Compound; Symmetry; Case; Theory; Remark; Result
am-InGaZnO₄ with a surface OH concentration of 6.9 per nm²; -; "In atom (in C10H14InO4; bonded to 4 O, and to 2 O of the surface) of the adsorbed product of the step O-H* + In(acac)3 → O-In(acac)2* + Hacac, 0.86 nm⁻² coverage"; r²SCAN ΔSCF on r²SCAN+rVV10 geometries; "its lab check passed, but had no case like this; one small patch, and a learned potential made the glass; the surface is metastable, as it has a lower form; its calibration, in a metal, may not carry over; the product may have lower forms"; core-level In 3d5/2 binding energy (from the vacuum level of the adsorbate-free surface, calibrated to one measured line) 449.50 eV
wurtzite GaN; P63mc; Ir on Ga's site, charge +2; HSE06; from a small supercell, whose images affect the defect strongly; "distance from Ir to N (the 3 nearest N) 1.93 Å; stretching force constant between Ir and N (the 3 nearest N) 13.6 eV/Å²; distance from Ir to N (the 4th nearest N) 1.97 Å; stretching force constant between Ir and N (the 4th nearest N) 11.8 eV/Å²"